First-principles data

compound & space group & system & method & remark & result \\
\hline
wz-CoO(0001) with 5.7 bridging OH nm⁻², as a model of the native oxide on cobalt & - & bis(ethylcyclopentadienyl)ruthenium adsorbed on a full inhibitor layer of acetic acid (bound by AcOH + OH* → C2H3O2* + H2O; 5.7 per nm²), less one molecule per cell,, lateral cell area 1.40 nm², under 10 Pa of gas & transition-state theory on rev-vdW-DF2//r2SCAN+rVV10 & not checked against measurements; this method nearly closes the oxide's gap; with estimated vibrations & log10 of the equilibrium fractional coverage of the molecular (non-dissociated) precursor state at 250 °C, ignoring its reactions -8.9 \\
3-layer stack of α-In2Se3 (fourfold side down) in AbBcA CbBaC AbBcA stacking & - & stacking listed bottom to top, anions in uppercase & r2SCAN+rVV10 & rough, as the gap is nearly or fully closed & vdW gap d$_{vdW}$ between layers 1 and 2 from the bottom (atomic plane to atomic plane) 3.092 Å; vdW gap d$_{vdW}$ between layers 2 and 3 from the bottom (atomic plane to atomic plane) 3.091 Å \\
rhodium monosilicide (RhSi) & Pnma & freestanding 0.64-nm-thick (001)-oriented thin film, [100] transport at 300 K, 8 atomic layers, two Si-terminated surfaces with an as-cut outer Si–Rh interlayer distance of 0.93 Å & r2SCAN meta-GGA & not checked against measurements & ballistic Landauer conductance per unit width at μ − E$_{F}$ = -0.2 eV 2.26 G₀/nm; ballistic Landauer conductance per unit width at μ − E$_{F}$ = -0.1 eV 2.94 G₀/nm; ballistic Landauer conductance per unit width at μ − E$_{F}$ = +0.1 eV 1.98 G₀/nm; ballistic Landauer conductance per unit width at μ − E$_{F}$ = +0.2 eV 1.75 G₀/nm \\
a single Mo adatom on Ru(0001) with In in a quarter of its top layer & - & - & DFT (PBEsol) & the added element's arrangement is assumed & energy change when the adatom swaps with a surface atom -1.304 eV \\
Ge–Si scission by HF$_{2}$⁻(aq) in SiGe underneath its native oxide (cluster model: Ge(OSiH$_{3}$)$_{2}$(SiH$_{3}$)-SiH$_{3}$) & - & explicit solvation by 3 further H2O, 1 mol dm⁻³ etchant, by an associative mechanism & ωB97M-V/SMD//B3LYP-D4 & this method missed its lab check; the change with temperature is unreliable; rough, as its top isn't a saddle; ωB97M-V's barriers for Ge and SiGe are far above those from measured etch rates & Gibbs free energy barrier at 80 °C (largest rise from the reactants or any preceding minimum) 152.3 kJ mol⁻¹; log10 of the reaction rate per bond in 1/s from the Eyring equation at 80 °C with 1 M etchant -9.7 \\
gaseous SiHI2N(CH3)2 & - & - & ωB97X-D3(BJ) & - & total dipole moment 2.42 D \\
hydroxylated monoclinic HfO$_{2}$($\bar{1}$11) surface (2.3 terminal OH/nm², 2.3 bridging OH/nm²) & - & Cl atom (bonded to Zr, and to Hf of the surface; one of 2 alike) of intact adsorbed ZrCl4, adsorbed at a surface density of 0.76 × 10¹⁴ per cm² & r2SCAN on r2SCAN+rVV10 geometries & at best metastable, as a reacted form is lower; a bond of the surface opens & initial-state Bader charge of Cl (no core hole) -0.67 e; Bader atomic charge q(Cl) in the core-hole final state, hole charge counted 0.03 e; extra electrons in the adsorbate's Bader volumes with the core hole relative to the ground state (overestimate of charge transfer) 0.22; CLS_max − CLS_min for Cl 2p3/2 over like atoms (initial state) 0.30 eV \\
the reaction TiBr4* + H* → TiBr3* + HBr* on Al-terminated γ-TiAl(110) & - & - & harmonic transition-state theory on RPBE//rev-vdW-DF2 & may include the slab's own magnetism; only an estimate, as no saddle converged & log10 k$_{b}$ (s⁻¹ per site, unit coverages) at 300 °C 11.0 \\
OH-terminated amorphous Al$_{2}$O$_{3}$ (7.2 OH nm⁻²) & - & reaction C6H4N3* + H2 → benzotriazole + H* at a full inhibitor layer of benzotriazole (bound by benzotriazole + OH* → C6H4N3* + H2O; 3.6 per nm²), 1.11 nm² surface unit cell & r2SCAN+rVV10 & one patch of a glass that a learned potential made; other bonds change too; the slab has a lower form & Bader atomic charge of the Al atom taking part in the reaction, at the transition state 2.58 e \\
gaseous CF3CFI & - & - & ωB97M-V//ωB97X-D3(BJ) & not checked against measurements & adiabatic ionization energy 8.57 eV \\
CF$_{3}$C(O)CCO on the (111) surface of copper & - & - & RPBE//rev-vdW-DF2 & the same calculation in rev-vdW-DF2 missed its lab check & ΔE$_{f}$ [H$_{2}$O(g)/CH$_{4}$(g)/HF(g)/H$_{2}$(g) reference] 9.65 eV \\
a-Ga-Zn-O (cation ratio Ga:Zn = 1:2) & - & O atom (bonded to 1 Ga and 3 Zn; 2.84 Å from the defect) at an O vacancy holding one H (charge -1; as H on metal; the missing O was bonded to 2 Ga and 1 Zn; nearest metals Ga at 1.6 Å, Ga at 1.7 Å, Zn at 2.1 Å, Zn at 2.6 Å and Zn at 3.5 Å) & r2SCAN meta-GGA & such values missed their lab check; a learned potential made the glass; metals trap two of the electrons, and in HSE06 such forms are almost never as stable as charge +1 & ¹⁷O NMR quadrupolar coupling parameter C_Q 1.77 MHz; EFG asymmetry parameter η 0.66 \\